DFT-PBEsol predicts that Hg3Zn3Se5Te (P3m1) has an E_f of -0.37 eV per atom.